First-principles data

PBEsol on r²SCAN+rVV10 geometries gives a free-standing ZrO₂ slab (parent phase: antipolar orthorhombic Pbca, orientation: (001), cation layers: 2) (clean slab, indexed to a 10.1 × 5.3 × 5.1 Å bulk cell) (remark: not checked against measurements; the film left that phase as it relaxed, and what it became depends on the search) a slab energy in excess of the bulk crystal divided by the total area of both surfaces of 1.128 J/m2 and a ΔE vs. bulk monoclinic (P21/c) of 973.4 meV per cation.
PBEsol on r²SCAN+rVV10 geometries predicts that a freestanding Hf₀.₅Zr₀.₅O₂ membrane with (001) faces and 6 cation layers, derived from the polar oIII polymorph (Pca2_1) (polar axis: c, cation order: alternating Hf/Zr planes, H₂O uptake per face: 1 per 26 Å² cell, face labels: by as-cut polarization) (remark: not checked against measurements; the film left that phase as it relaxed, and what it became depends on the search) has a surface excess energy per unit area relative to the parent crystal and gaseous H₂O at 0 K, averaged over both sides of 0.390 J/m2 and an E − E_ref (ref.: bulk monoclinic P21/c with isolated H₂O at 0 K) of 163.1 meV per cation.
one-shot HSE06 on r²SCAN+rVV10 orbitals and geometries gives a freestanding HfO₂ membrane with (101) faces and 8 cation layers, derived from the polar oIII polymorph (Pca2_1) (bulk P along [001], 1 surface oxygen per face per 36 Å² cell replaced, each by 2 chlorine atoms) (remark: not checked against measurements; includes the effect of the field from its faces' net charge; it may have no barrier to the lower form; only metastable) an excess energy normalised to surface area, averaged over both sides, taking the crystal and free HCl and H₂O at 0 K as zero of 0.766 J/m2 and an energy with respect to the bulk monoclinic (P21/c) phase and isolated HCl and H₂O molecules at 0 K of 289.5 meV per cation.